First-principles data

We ran DFT-LDA on a sheet of HfSnPtS6 (space group P312) (1 layer) (remark: doubtful: it includes the strain energy of another functional's geometry) and found that its ΔEf is -0.80 eV per atom.
When Y2GeAs (space group Cmcm) is calculated with mBEEF, the near-Fermi-level density of states (DOS, window half-width ≈ 0.2 eV) is 0.317 states/eV per atom.
When a substitutional W impurity at the Nb site in 2H-NbSe2 (space group P63/mmc) (1/8 substitution) is calculated with r2SCAN+rVV10, the substitution energy is 1.15 eV.
When a neutral As-on-Al antisite (next to 3 As and 1 P) in Al3B2P3As2 (space group R3m) (70-atom cell) is calculated with r2SCAN meta-GGA, the mean outward NN displacement Δr around the defect is 0.144 Å and the maximum host-atom displacement is 0.424 Å.
We ran r2SCAN meta-GGA on Hf2CuGe2(010) surface (space group C2/m) (3.8 Å thick) and found that its near-Fermi-level density of states (DOS, window half-width ≈ 0.2 eV) is 0.606 states/eV per atom.
When Hf2MoPtSi2(010) surface (space group Pmc21) (15.4 Å thick) is calculated with GGA-PBEsol, the surface energy σ is 2.52 J m⁻².
When BeCu2SnS4 (space group C2) is calculated with r2SCAN meta-GGA, the cell volume per atom is 18.4 Å³/atom.
When ErTiSi (space group P4/nmm) is calculated with GGA-PBEsol, the magnetic moment is 0.89 μB/atom.